Calculated properties

Formula & Symmetry & System & Method & Remark & Result \\
\hline
BaAu$_{2}$GaAl & I$\bar{4}$m2 & neutral Al antisite on the Ba site (Al$_\text{Ba}$), supercell size: 25 atoms & r²SCAN & - & electronic DOS in a window of about ±0.4 eV centered on the Fermi energy 0.433 states/eV per atom \\
Ti$_{2}$TaNbAl$_{10}$Hg$_{2}$ & Pmm2 & close dopant pair & optB88-vdW & doubtful: it includes the strain energy of another functional's geometry & pair interaction energy E$_{int}$ (negative values indicate attraction) -0.831 eV \\